{"formula": "monoclinic Ga₂O₃", "case": "Li dopant on a Ga site, Ga site, CN = 4 (O), d_avg = 1.84 Å, M = 1 μB (q = -1), 0 μB (q = -2), metastable at q = -2", "xc": "DD-r2SCAN", "remark": "such barriers missed their lab check, and real ones can be far lower", "classical electron capture barrier at charge -1 from the configuration coordinate diagram [eV]": 0.37, "Eb (Marcus), electron capture, q = -1 [eV]": 0.39}
{"formula": "Si(100)-(2×1) passivated with one H per dimer atom (two per dimer)", "case": "etch step (*Ge)2(*GeH)SiF + HF(g) → (*Ge)(*GeH)SiF2 + *GeH (HF breaking the Si-Ge back bond; Ge in place of three of the site's Si neighbours), 1.18 nm² supercell", "xc": "RPBE//r2SCAN+rVV10", "remark": "r2SCAN+rVV10 missed its lab check on barriers", "activation energy Ea, referenced to the adsorbed state [eV]": 1.52, "transition-state energy relative to the separated reactants [eV]": 1.46, "reverse activation energy [eV]": 1.70}
{"formula": "electron-impact dissociative attachment of TaOF₂ gas forming TaF₂ and O⁻", "xc": "ωB97M-V//ωB97X-D3(BJ)", "remark": "not checked against measurements; a ground state's spin is unsure", "minimum energy thermochemically required for the reaction at 0 K [eV]": 6.47}
{"formula": "polar o-ZrO₂ with 6.25% of the cations replaced by Ge", "case": "(111) film, -2% biaxial strain, Zr₃₀Ge₂O₆₄ SQS cell, homogeneous polarization switching via Pbcm with O crossing the cation planes", "xc": "HSE06 on r2SCAN+rVV10 geometries", "theoretical VBM–CBM gap (at the transition state) [eV]": 5.24}
{"formula": "the gas-phase dissociation SnMe3(dmp) → SnMe3 + dmp", "case": "dmp: 3-dimethylaminopropyl", "xc": "PBE0-D3(BJ)//ωB97X-D3(BJ)", "remark": "not checked against measurements", "bond dissociation energy at 0 K [eV]": 2.79}
{"formula": "clean copper (111) surface", "case": "reaction [C6H13S]* + Hf(NMe2)4 → NMe2* + [C6H13S]Hf(NMe2)3 (Hf(NMe2)4 = tetrakis(dimethylamido)hafnium) at a full inhibitor layer of hexanethiol (bound by HexSH → C6H13S* + ½ H2; 6.1 per nm²), less one molecule per cell,, 1.48 nm² supercell, gas pressure 10 Pa", "xc": "transition-state theory on r2SCAN+rVV10", "remark": "not checked against measurements; from a constrained structure, not a true saddle; with estimated vibrations", "log10 of the attempt frequency for reaction from the adsorbed state in s⁻¹ at 250 °C": 9.9, "log10 k_fwd (k_fwd in s⁻¹, adsorbed reactant) at 250 °C": -42.2}
{"formula": "clean tungsten (110) surface", "case": "MoCl5 adsorbed on a full inhibitor layer of p-toluidine (bound by toluidine → C7H8N* + ½ H2; 2.0 per nm²), surface cell area 1.48 nm²", "xc": "r2SCAN+rVV10", "remark": "the adsorbed precursor is ionized, so this holds only at about one per cell", "d(Cl_mol···H_inh), shortest [Å]": 2.10, "height of the precursor Mo atom above the topmost heavy atom of the undisturbed layer [Å]": 2.9, "net molecular charge in the adsorbed state (Bader partitioning) [e]": -1.10}
{"formula": "isolated As⁰–Y⁰ atom pair", "case": "lowest state identified, atoms colliding head-on, vs. initial relative kinetic energy", "xc": "scalar-relativistic r2SCAN", "remark": "not checked against measurements", "classical turning point at 1 eV [Å]": 1.902, "classical turning point at 3 eV [Å]": 1.823, "classical turning point at 10 eV [Å]": 1.641, "classical turning point at 30 eV [Å]": 1.403, "classical turning point at 100 eV [Å]": 1.113, "classical turning point at 300 eV [Å]": 0.851}
{"formula": "oxygen vacancy in 1:3:2 amorphous In-Ga-Zn oxide (In:Ga:Zn cation ratio)", "case": "averaged over sites", "xc": "DD-PBE0 + transition-state theory with r2SCAN prefactors", "remark": "a learned potential made the glass; not checked against measurements", "log₁₀ Γv (Γv in s⁻¹), minimum-barrier vacancy hop, charge +2, T = 100 °C": 4.1, "log₁₀ Γv (Γv in s⁻¹), minimum-barrier vacancy hop, charge +2, T = 250 °C": 6.6, "log₁₀ Γv (Γv in s⁻¹), minimum-barrier vacancy hop, charge +2, T = 400 °C": 8.0}
{"formula": "LaF₃(0001) slab", "case": "ligand transfer F* + Si(CH3)4 → CH3* + SiF(CH3)3, which hands CH3 to a top La atom (originally bonded to 9 F), 1.33 nm² supercell", "xc": "transition-state theory on HSE06-D3(BJ)//r2SCAN+rVV10", "remark": "r2SCAN+rVV10 missed its lab check on barriers", "log10 of the reaction rate per free site (s⁻¹) from the gas at 1 Torr and 150 °C": -18.2, "log10 of the reaction rate per free site (s⁻¹) from the gas at 1 Torr and 250 °C": -14.6, "log10 of the reaction rate per free site (s⁻¹) from the gas at 1 Torr and 350 °C": -12.1, "log10 of the first-order rate constant in s⁻¹ for reaction of the adsorbed reactant at 150 °C": -13.2, "log10 of the first-order rate constant in s⁻¹ for reaction of the adsorbed reactant at 250 °C": -8.4, "log10 of the first-order rate constant in s⁻¹ for reaction of the adsorbed reactant at 350 °C": -5.1}
{"formula": "Sr-substituted Pbca HfO₂ (antipolar orthorhombic), Sr/(all cations) = 3.12%, compensating O vacancy site fraction = 1.56%", "case": "epitaxially strained to the (001) plane of the polar phase at +1% biaxial strain, in its own lowest-energy orientation, single Hf₃₁SrO₆₃ SQS", "xc": "HSE06 on r2SCAN+rVV10 geometries", "remark": "not checked against measurements", "energy above the polar Pca2_1 film [meV per formula unit]": -15.0}
{"formula": "ordered Ga₀.₁₂₅Al₀.₈₇₅N", "sg": "Cm", "case": "Mg dopant on an Al site, chemically ordered alloy, 2a site, 4 N neighbors, mean bond length 1.90 Å", "xc": "DFT (r2SCAN)", "no. of unpaired electrons for defect charge 0": 1, "no. of unpaired electrons for defect charge -1": 0.0}
{"formula": "OH-terminated α-cristobalite SiO₂(101), 4.9 single SiOH/nm²", "case": "reaction O-TaCl4* + Si2H6 → O-TaHCl3* + SiH2(SiH3)Cl (ligand swap with a co-reactant; following O-H* + TaCl5 → O-TaCl4* + HCl; the grafted Ta is bonded to one O and one OH of the surface), 1.63 nm² supercell", "xc": "r2SCAN+rVV10", "ZPE correction to the activation barrier, relative to the adsorbed state [eV]": 0.00, "ΔE_ZPE of the TS with respect to the separated reactants [eV]": 0.03, "ΔZPE_ads before reaction [eV]": 0.03, "ΔE_ZPE of the overall reaction, from separated reactants to separated products [eV]": -0.01}
{"formula": "β-Si₃N₄(0001) surface with 6.0 NH₂/nm² and 6.0 NH/nm²", "case": "reaction N-H* + WCl5 → N-WCl4* + HCl (first ligand exchange), 1.50 nm² supercell", "xc": "HSE06-D3(BJ)//r2SCAN+rVV10", "remark": "not checked against measurements; includes a rearrangement after desorption; other bonds change too", "energy of desorption of the gaseous product [eV]": -0.75}
{"formula": "the gas-phase dissociative ionization e⁻ + iBu → CH3CH(CH)CH3⁺ (rearranged) + H + 2 e⁻", "case": "parent molecule: isobutyl radical", "xc": "ωB97M-V//ωB97X-D3(BJ)", "remark": "not checked against measurements", "minimum energy thermochemically required for the reaction at 0 K [eV]": 10.11}
{"formula": "polar orthorhombic (Pca21) Hf0.5Zr0.5O2 with La on 6.25% of the cation sites and compensating vacancies on 1.56% of the O sites", "case": "(001) film at -2% biaxial strain, one quasi-random Hf15Zr15La2O63 cell, uniform polarization reversal through the tetragonal structure", "xc": "r2SCAN+rVV10", "remark": "the tetragonal structure is distorted", "V‡ per cation site [Å³]": 33.36, "theoretical VBM–CBM gap (at the transition state) [eV]": 4.36}